DFT results

With r2SCAN+rVV10, we obtain for orthorhombic ordered K1.5Li0.5Te (Ibam) an E_f of -1.18 eV/atom.

Calculations on tetragonal CaAgIn3 (I4mm) with r2SCAN meta-GGA yield an E_f of -0.35 eV/atom.